DFT results

Q: What does r2SCAN give for rhodium incorporated on the hafnium sublattice in monoclinic HfO2 (spin magnetic moments of 0 and 1 μB in charge states -3 and -4, respectively, metastable in charge state -3) (remark: a lower electronic state was found; one charge is never the lowest (negative U); such values missed their lab check)?
A: The Franck–Condon shift d_FC in charge state -3, from the geometry of charge state -4 is 1.29 eV, the Huang-Rhys parameter for charge state -3, from the relaxed geometry of charge state -4 is 37, the effective harmonic phonon energy of the q = -3 potential energy curve in the -3/-4 configuration coordinate diagram is 30 meV, the Franck–Condon shift d_FC in charge state -4, from the geometry of charge state -3 is 1.35 eV, the Huang-Rhys parameter for charge state -4, from the relaxed geometry of charge state -3 is 47 and the effective harmonic phonon energy of the q = -4 potential energy curve in the -3/-4 configuration coordinate diagram is 25 meV.